According to RPA@r²SCAN, TaVSi2AsP (P4mm) has an energy of mixing from TaVSi2As2 and TaVSi2P2 in the P4mm structure of 29.49 meV/atom.